According to LAK on r2SCAN geometries, an O atom (bonded to 1 In, 1 Ga and 1 Zn at 1.80 to 2.10 Å) in amorphous InGaZnO4 of low density (5.24 g/cm³) (defect-free, quenched sample 3) (remark: such values missed their lab check; a learned potential made the glass) has a ¹⁷O NMR quadrupolar coupling parameter C_Q of 5.12 MHz.